compound & space group & system & theory & remark & result \\
\hline
AuAgSc2 & Fm-3m & - & DFT (PBEsol) & - & volume 19 Å³ per atom \\
CSiTaW & R3m & biaxially strained by -1% in the (0001) plane & DFT (PBE) & - & volume 14 Å³ per atom \\
GaIn$_{3}$P$_{2}$Sb$_{2}$ & Cmm2 & external pressure of 4 GPa & PET-OMAD-S (machine-learned potential) & without LO-TO splitting & highest zone-center phonon frequency 327 cm⁻¹ \\
AlN$_{2}$Sc & Pmn2$_{1}$ & ordered Pm structure with 50% unlike-atom pairs & HSE06 hybrid DFT & doubtful: it includes the strain energy of another functional's geometry & energy relative to the P3m1 order -57.23 meV/atom \\
LiRh & P$\bar{6}$m2 & biaxially strained by -3% in the (0001) plane & PBE+rVV10L & - & volume 13 Å³ per atom \\
SrHfC4 & C2/m & - & DFT (PBEsol) & - & mean distance from the Hf site to its 10 nearest neighbours 2.435 Å \\
O$_{4}$SiSn & P2$_{1}$ & ε_[010] = +4.5%, uniaxial & DFT (PBE) & - & longest distance from O to its first shell of neighbours 1.986 Å \\
Ce$_{2}$S$_{6}$Zr & P$\bar{3}$m1 & - & DFT (PBEsol) & - & elastic constant C44 33.46 GPa; Poisson's ratio (Hill average) 0.374; longitudinal speed of sound in a polycrystal 5.044 km/s; transverse speed of sound in a polycrystal 2.259 km/s; elastic Debye temperature 272.9 K \\